Calculated properties

When Nb3Ru2Au (P4/mmm) is calculated with r2SCAN (remark: metallic, and in good metals electrons carry most of the heat), the bulk modulus divided by modulus of rigidity is 2.94, the P-wave velocity V_P is 5.25 km s⁻¹, the shear sound velocity is 2.54 km s⁻¹, the average acoustic velocity is 2.86 km s⁻¹, the Debye temperature T_D is 334 K and the κ_min is 0.89 W/(m·K).
When orthorhombic SrNiC2 (Amm2, No. 38) is calculated with r2SCAN, the bulk modulus divided by modulus of rigidity is 1.50, the P-wave velocity V_P is 6.35 km s⁻¹, the shear sound velocity is 3.78 km s⁻¹, the average acoustic velocity is 4.18 km s⁻¹, the Debye temperature T_D is 516 K and the κ_min is 1.3 W/(m·K).
We ran r2SCAN on MAB phase Mn2AlB2 (Cmmm) (remark: metallic, and in good metals electrons carry most of the heat) and found that its bulk modulus divided by modulus of rigidity is 0.98, its P-wave velocity V_P is 7.68 km s⁻¹, its shear sound velocity is 5.05 km s⁻¹, its average acoustic velocity is 5.53 km s⁻¹, its Debye temperature T_D is 774 K and its κ_min is 2.2 W/(m·K).
We ran r2SCAN on tetragonal ordered SrIn0.8Al0.2 (P4/mmm, No. 123) (remark: metallic, and in good metals electrons carry most of the heat) and found that its bulk modulus divided by modulus of rigidity is 1.59, its P-wave velocity V_P is 3.50 km s⁻¹, its shear sound velocity is 2.05 km s⁻¹, its average acoustic velocity is 2.27 km s⁻¹, its Debye temperature T_D is 211 K and its κ_min is 0.41 W/(m·K).
We ran r2SCAN on orthorhombic Sc2RhSi (Amm2, No. 38) (remark: metallic, and in good metals electrons carry most of the heat) and found that its bulk modulus divided by modulus of rigidity is 2.47, its P-wave velocity V_P is 5.61 km s⁻¹, its shear sound velocity is 2.88 km s⁻¹, its average acoustic velocity is 3.22 km s⁻¹, its Debye temperature T_D is 366 K and its κ_min is 0.92 W/(m·K).
When tetragonal Nb5CrRu4 (P4/mmm, No. 123) is calculated with r2SCAN (remark: metallic, and in good metals electrons carry most of the heat), the bulk modulus divided by modulus of rigidity is 2.92, the P-wave velocity V_P is 5.89 km s⁻¹, the shear sound velocity is 2.86 km s⁻¹, the average acoustic velocity is 3.21 km s⁻¹, the Debye temperature T_D is 382 K and the κ_min is 1.0 W/(m·K).
We ran r2SCAN on Y6P3SeS2 (C2/m) (remark: metallic, and in good metals electrons carry most of the heat) and found that its bulk modulus divided by modulus of rigidity is 1.49, its P-wave velocity V_P is 6.01 km s⁻¹, its shear sound velocity is 3.57 km s⁻¹, its average acoustic velocity is 3.96 km s⁻¹, its Debye temperature T_D is 417 K and its κ_min is 0.92 W/(m·K).
We ran r2SCAN+U on rhombohedral Fe3W(PO4)6 (R3, No. 146) (remark: metallic, and in good metals electrons carry most of the heat) and found that its bulk modulus divided by modulus of rigidity is 1.17, its P-wave velocity V_P is 5.24 km s⁻¹, its shear sound velocity is 3.31 km s⁻¹, its average acoustic velocity is 3.64 km s⁻¹, its Debye temperature T_D is 457 K and its κ_min is 1.2 W/(m·K).
We ran r2SCAN on CoSn-type RhPb (remark: metallic, and in good metals electrons carry most of the heat) and found that its bulk modulus divided by modulus of rigidity is 2.24, its P-wave velocity V_P is 4.03 km s⁻¹, its shear sound velocity is 2.13 km s⁻¹, its average acoustic velocity is 2.39 km s⁻¹, its Debye temperature T_D is 258 K and its κ_min is 0.61 W/(m·K).
When Sr6ZnAl (I4/mmm) is calculated with r2SCAN (remark: metallic, and in good metals electrons carry most of the heat), the bulk modulus divided by modulus of rigidity is 1.43, the P-wave velocity V_P is 3.37 km s⁻¹, the shear sound velocity is 2.03 km s⁻¹, the average acoustic velocity is 2.24 km s⁻¹, the Debye temperature T_D is 191 K and the κ_min is 0.34 W/(m·K).
We ran r2SCAN on Sr2Cu2SeSF2 (P4mm) and found that its bulk modulus divided by modulus of rigidity is 2.07, its P-wave velocity V_P is 4.63 km s⁻¹, its shear sound velocity is 2.51 km s⁻¹, its average acoustic velocity is 2.80 km s⁻¹, its Debye temperature T_D is 322 K and its κ_min is 0.80 W/(m·K).
We ran r2SCAN on orthorhombic Mg2(BO3)F (Pnma, No. 62) and found that its bulk modulus divided by modulus of rigidity is 2.04, its P-wave velocity V_P is 8.39 km s⁻¹, its shear sound velocity is 4.57 km s⁻¹, its average acoustic velocity is 5.10 km s⁻¹, its Debye temperature T_D is 712 K and its κ_min is 2.1 W/(m·K).
When orthorhombic LaPd2Au3 (Imm2, No. 44) is calculated with r2SCAN (remark: metallic, and in good metals electrons carry most of the heat), the bulk modulus divided by modulus of rigidity is 3.01, the P-wave velocity V_P is 3.71 km s⁻¹, the shear sound velocity is 1.78 km s⁻¹, the average acoustic velocity is 2.00 km s⁻¹, the Debye temperature T_D is 222 K and the κ_min is 0.56 W/(m·K).
When tetragonal Y2GeSe (I4_1/amd, No. 141) is calculated with r2SCAN+rVV10 (remark: metallic, and in good metals electrons carry most of the heat), the bulk modulus divided by modulus of rigidity is 1.45, the P-wave velocity V_P is 5.11 km s⁻¹, the shear sound velocity is 3.06 km s⁻¹, the average acoustic velocity is 3.39 km s⁻¹, the Debye temperature T_D is 347 K and the κ_min is 0.74 W/(m·K).
When rhombohedral Ag2ReCl6 (silver hexachlororhenate) (R-3, No. 148) is calculated with r2SCAN+rVV10, the bulk modulus divided by modulus of rigidity is 3.37, the P-wave velocity V_P is 2.80 km s⁻¹, the shear sound velocity is 1.29 km s⁻¹, the average acoustic velocity is 1.45 km s⁻¹, the Debye temperature T_D is 153 K and the κ_min is 0.38 W/(m·K).
When Sc8P3OS4 (R-3m) is calculated with r2SCAN (remark: metallic, and in good metals electrons carry most of the heat), the bulk modulus divided by modulus of rigidity is 1.46, the P-wave velocity V_P is 7.55 km s⁻¹, the shear sound velocity is 4.52 km s⁻¹, the average acoustic velocity is 5.00 km s⁻¹, the Debye temperature T_D is 575 K and the κ_min is 1.4 W/(m·K).
When orthorhombic ThAs2 (thorium diarsenide) (Pnma, No. 62) is calculated with r2SCAN (remark: metallic, and in good metals electrons carry most of the heat), the bulk modulus divided by modulus of rigidity is 1.68, the P-wave velocity V_P is 4.42 km s⁻¹, the shear sound velocity is 2.55 km s⁻¹, the average acoustic velocity is 2.83 km s⁻¹, the Debye temperature T_D is 291 K and the κ_min is 0.63 W/(m·K).
We ran r2SCAN on orthorhombic ZrFeSi (Pnma, No. 62) (remark: metallic, and in good metals electrons carry most of the heat) and found that its bulk modulus divided by modulus of rigidity is 1.56, its P-wave velocity V_P is 6.70 km s⁻¹, its shear sound velocity is 3.94 km s⁻¹, its average acoustic velocity is 4.37 km s⁻¹, its Debye temperature T_D is 522 K and its κ_min is 1.3 W/(m·K).
When vaterite-type gadolinium borate (C2/c, No. 15) is calculated with r2SCAN, the bulk modulus divided by modulus of rigidity is 1.79, the P-wave velocity V_P is 6.86 km s⁻¹, the shear sound velocity is 3.88 km s⁻¹, the average acoustic velocity is 4.31 km s⁻¹, the Debye temperature T_D is 572 K and the κ_min is 1.6 W/(m·K).
We ran r2SCAN on tetragonal ScMgZr2O (P4/mmm, No. 123) (remark: metallic, and in good metals electrons carry most of the heat) and found that its bulk modulus divided by modulus of rigidity is 2.26, its P-wave velocity V_P is 6.03 km s⁻¹, its shear sound velocity is 3.18 km s⁻¹, its average acoustic velocity is 3.56 km s⁻¹, its Debye temperature T_D is 404 K and its κ_min is 1.0 W/(m·K).
We ran r2SCAN on monoclinic In3Se2S2 (C2/m, No. 12) (remark: metallic, and in good metals electrons carry most of the heat) and found that its bulk modulus divided by modulus of rigidity is 1.67, its P-wave velocity V_P is 3.96 km s⁻¹, its shear sound velocity is 2.28 km s⁻¹, its average acoustic velocity is 2.53 km s⁻¹, its Debye temperature T_D is 262 K and its κ_min is 0.57 W/(m·K).
When tetragonal BaRu2Ge2B (P4/mmm, No. 123) is calculated with r2SCAN (remark: metallic, and in good metals electrons carry most of the heat), the bulk modulus divided by modulus of rigidity is 1.39, the P-wave velocity V_P is 5.03 km s⁻¹, the shear sound velocity is 3.05 km s⁻¹, the average acoustic velocity is 3.37 km s⁻¹, the Debye temperature T_D is 379 K and the κ_min is 0.89 W/(m·K).
We ran r2SCAN on orthorhombic Y2Zn3Sn3 (Pmmm, No. 47) (remark: metallic, and in good metals electrons carry most of the heat) and found that its bulk modulus divided by modulus of rigidity is 2.11, its P-wave velocity V_P is 3.97 km s⁻¹, its shear sound velocity is 2.14 km s⁻¹, its average acoustic velocity is 2.39 km s⁻¹, its Debye temperature T_D is 254 K and its κ_min is 0.59 W/(m·K).
We ran r2SCAN on triclinic Ca3Be2(HPO4)2(PO4)2·4H2O (P-1, No. 2) and found that its bulk modulus divided by modulus of rigidity is 1.62, its P-wave velocity V_P is 6.35 km s⁻¹, its shear sound velocity is 3.70 km s⁻¹, its average acoustic velocity is 4.10 km s⁻¹, its Debye temperature T_D is 571 K and its κ_min is 1.7 W/(m·K).